Simulation summary

Crystal; Space group; Case; Method; Remark; Marcus capture barrier (electron capture at charge +1) [eV]; Marcus capture barrier (hole capture at charge 0) [eV]
InGaZnO4; P2/m; N on O's site next to interstitial H, with its cations ordered, on the O site with 2 Ga + 2 Zn neighbours at a mean 2.03 Å, net spin 1 μB at charge +1 and 0 μB at charge 0, in a metastable form at charge +1; HSE06; "one charge is never the lowest (negative U); the pair isn't bound at some charges; from an extrapolated curve; such barriers missed their lab check, and real ones can be far lower"; 1.67; 0.08